Computed values

| Compound | Space group | System | Method | Computed widest gap near the Fermi level [eV] | Computed gap between filled and empty levels [eV] |
|---|---|---|---|---|---|
| Al$_5$InP$_4$Sb$_2$ | P1 | P-site Te (Te$_{\mathrm{P}}$) (site 2 of 4), 1 in every 12 substituted | r2SCAN | 0.932 | 0.000 |
| Zn$_3$S$_2$Te | R3m | Zn-site Al (Al$_{\mathrm{Zn}}$) (next to 3 S and 1 Te), 1 in every 12 substituted | r2SCAN | 0.769 | 0.000 |